First-principles data

SrTeO4 in P2/c, #13 was studied in r2SCAN meta-GGA, where its calculated bandgap equals 2.6 eV. Within r2SCAN meta-GGA, MoFe4Al3 in P4/mmm is found to have a calculated bandgap of 0.0 eV. Pb4Sn2Sb2O13 in Imm2 was studied in HSE06 hybrid DFT, where its calculated bandgap equals 2.4 eV. NaCoZrSe3 in P21/m, #11 was studied in r2SCAN meta-GGA, where its calculated bandgap equals 0.5 eV. Within r2SCAN+rVV10, Cs2PdH2 in I4/mmm, #139 is found to have a calculated bandgap of 1.6 eV. Ba2PdBi2 in C2/m, #12 was studied in HSE06 hybrid DFT, where its calculated bandgap equals 0.0 eV. Within r2SCAN meta-GGA, KNa3Ag2As2 in Pm, #6 is found to have a calculated bandgap of 1.0 eV. ScBe3As3 in R-3, #148 was studied in HSE06 hybrid DFT, where its calculated bandgap equals 0.5 eV.